* rhombohedral Bi2Se3 in R-3m, Sn on Se's site, on the 6c site with 3 Bi neighbours at a mean 2.85 Å: r2SCAN+rVV10 (remark: this charge state isn't settled) shortest Sn–Bi separation, defect charge -1 3.00 Å, Sn dopant offset from the lattice site at q = -1 0.57 Å